Q: What does DD-PBE0 on HSE06 geometries give for a complex of substitutional S on the O site and substitutional Ba on the Hf site (S_O–Ba_Hf) in monoclinic HfO2 [P21/c] (charge -1, spin 1/2, on the O site with 3 Hf at a mean 2.08 Å, about C1 symmetry, nucleus: Hf with 7 O at 2.05 to 2.24 Å and 1 S at 2.71 Å, 2.71 Å from the atom with the most spin) (remark: this charge is never the stable one)?
A: The net spin on the atom (in its Voronoi cell) is -0.006 electrons.